| crystal | system | theory | result |
|---|---|---|---|
| [PtCl3(OH)]²⁻(aq) | square planar, singlet | B3LYP-D4/C-PCM with 12 explicit outer waters | mean bond length ⟨Pt–Cl⟩ 2.355 Å; average Pt–OH bond length 2.041 Å; hydrogen-bond number NHB (donor: solute, acceptor: outer waters) 0.00; number of hydrogen bonds donated to the solute by outer-shell water molecules 6 |
| [PtCl(OH)3(H2O)2] species in an aqueous medium | octahedral, singlet | B3LYP-D4/C-PCM with 12 explicit outer waters | mean bond length ⟨Pt–Cl⟩ 2.355 Å; average Pt–OH bond length 2.001 Å; average Pt–OH₂ bond length 2.067 Å; hydrogen-bond number NHB (donor: solute, acceptor: outer waters) 7; number of hydrogen bonds donated to the solute by outer-shell water molecules 7 |